Task: estimate the r2SCAN+U result for AsFe2O5 (C2/c).
Answer: density 4.59 g/cm³ and energy above competing phases 29 meV/atom

Q: What does DFT-r2SCAN give for C2V3 (C2/m) (spin polarisation off)?
A: The density is 5.78 g/cm³, the cohesive energy is 6.48 eV/atom and the states at Fermi level is 0.465 per eV per atom.

Q: What does DFT-r2SCAN give for ThCr2Si2-type As2BaRh2 (I4/mmm)?
A: The shear modulus is 42 GPa and the Young's modulus is 107 GPa.

Q: What does r2SCAN+rVV10 give for In2PtSe5 (C2/m)?
A: The magnetic moment is 0.00 μB/atom.

Q: What does DFT-r2SCAN give for BeCd4O5 (P-42_1m)?
A: The formation energy is -1.56 eV/atom.

Q: What does DFT-r2SCAN give for SrNb (P-3m1) (remark: the magnetic order is undecided)?
A: The magnetic moment is 0.00 μB/atom.

Task: estimate the DFT-PBEsol result for CoCu2Ni2 (R-3m).
Answer: bulk modulus 206 GPa

Task: estimate the r2SCAN+rVV10 result for chromium disulfide (P-3m1).
Answer: formation energy -0.76 eV/atom

Q: What does r2SCAN+rVV10 give for BiGaO2 (P-1)?
A: The formation energy is -1.55 eV/atom.

Q: What does DFT-r2SCAN give for BHf3 (Pmc2_1)?
A: The density is 12.81 g/cm³, the energy above competing phases is 11 meV/atom, the cohesive energy is 6.71 eV/atom and the states at Fermi level is 0.38 per eV per atom.

Q: What does DFT-r2SCAN give for HSiTi (Cmcm)?
A: The formation energy is -0.36 eV/atom.

Q: What does DFT-r2SCAN give for the (10-15) surface of Be2SiC2 (P63mc) (remark: perhaps lowered by a distortion)?
A: The surface energy is 2.55 J/m2.

Q: What does r2SCAN+rVV10 give for Nb2RuTe6 (C2/m)?
A: The formation energy is -0.44 eV/atom.

Task: estimate the DFT-r2SCAN result for zinc aluminum sulfide(10-11) surface (R32).
Answer: surface energy 0.30 J/m2

Task: estimate the DFT-HSE06 result for AlSbO4 (P-421m).
Answer: theoretical least direct gap 3.66 eV

Task: estimate the r2SCAN+rVV10 result for Nb2O6Se (Imm2).
Answer: volume 14.8 Å³/atom

Task: estimate the PBEsol+DMFT at 600 K with a fixed double counting result for CCaCo (P4_2/mmc) (double counting: fixed, bands: pbesol, kelvin: 600).
Answer: magnetic ions' share of the states at the poorer edge of the gap by DMFT, taken as 0 if there is no gap or a wide band sets it 0.00 %

Q: What does DFT-r2SCAN give for CaCuLi3S3 (R3m)?
A: The density is 2.74 g/cm³, the energy above competing phases is 7 meV/atom and the cohesive energy is 3.95 eV/atom.

Q: What does DFT-r2SCAN give for Cr3Sb (Pm-3n)?
A: The largest atomic moment is 3.41 μB, the magnetisation is 0.00 T, the size of the spin polarisation at Fermi level is 0.00 % and the lead of parallel spins over the best other order is -375 meV per magnetic atom.

Task: estimate the DFT-r2SCAN result for Al2LaV (R-3m).
Answer: formation energy -0.24 eV/atom

Task: estimate the DFT-r2SCAN result for YNiPt (P63/mmc).
Answer: density 10.04 g/cm³, energy above competing phases 90 meV/atom, cohesive energy 5.64 eV/atom and states at Fermi level 0.35 per eV per atom

Task: estimate the DFT-r2SCAN result for Ge2MnRe (Pmc2_1).
Answer: density 10.50 g/cm³, energy above competing phases 86 meV/atom, cohesive energy 4.62 eV/atom and states at Fermi level 0.55 per eV per atom

Q: What does DFT-HSE06 give for SrLaMnTaO6 (Pc)?
A: The theoretical least direct gap is 4.18 eV, the density is 7.01 g/cm³ and the energy above competing phases is -16 meV/atom.

Q: What does DFT-HSE06 give for F7RuXe (P2_1/c) (remark: from a coarse k-mesh)?
A: The mean altermagnetic splitting in HSE06 is 0.002 eV.

Q: What does r2SCAN+rVV10 give for NiScSe (P-1)?
A: The formation energy is -1.21 eV/atom.

Task: estimate the DFT-r2SCAN result for the (311) surface of D03 Fe3Ga (Fm-3m).
Answer: work function 4.00 eV

Q: What does DFT-r2SCAN give for LuO4Sb (P2/c)?
A: The density is 8.03 g/cm³, the energy above competing phases is 18 meV/atom and the cohesive energy is 5.62 eV/atom.

Q: What does r2SCAN+U give for Li7Mn9Rh7O32 (P1)?
A: The bulk modulus is 131 GPa.

Task: estimate the r2SCAN+U result for CrF6Sc (Fm-3m).
Answer: volume 15.0 Å³/atom

Task: estimate the r2SCAN+rVV10 result for Hf2O3Se (P2_1/m).
Answer: formation energy -3.23 eV/atom

Q: What does r2SCAN+U give for AlBO5V (P2_1/c) (remark: the magnetic order is undecided)?
A: The magnetic moment is 0.12 μB/atom.

Task: estimate the r2SCAN+rVV10 result for AgNbS4Si (P-1).
Answer: magnetic moment 0.00 μB/atom